DFT results

## LaAg3Ga in Cm
r²SCAN+SOC results
remark: doubtful: it relaxed to a cell whose proportions differ from the given one's by over 8%
energy of formation: -0.3 eV/atom

## SnNb8 in Fmmm
DFT-PBEsol results
energy of formation: 0.0 eV/atom